Simulation summary

the barium bismuth tantalum oxide Ba2BiTaO6 in P4/mmm, tetragonal was studied in SCAN, where its average DOS within approximately ±0.2 eV of the Fermi level equals 0.101 states/eV per atom.

Nb4TlO5F in P4/mmm, tetragonal was studied in SevenNet-l3i5 (machine-learned potential), where its C44 equals 31.71 GPa, its Poisson's ratio (Hill) equals 0.281, its v_L (polycrystal) equals 5.219 km/s, its transverse sound velocity v_t of the polycrystalline aggregate equals 2.880 km/s and its Θ_D (elastic) equals 396.4 K.

Within rVV10, WMo3Te8 in P-6m2 (-3% uniaxial strain along [11-20]) is found to have a theoretical band gap of 0.66 eV.

Within DFT (PBE), SnGe4SeTe4 in Cm (+2% biaxial strain in the (010) plane, other dimensions held) is found to have a hole conductivity effective mass (directional harmonic mean) of 0.261 mₑ.